DFT results

crystal & symmetry & method & volume [Å³/atom] \\
\hline
ordered AlAs$_{0.5}$P$_{0.5}$ & Pmc2$_{1}$, #26 & GFN1-xTB (tight binding) & 21 \\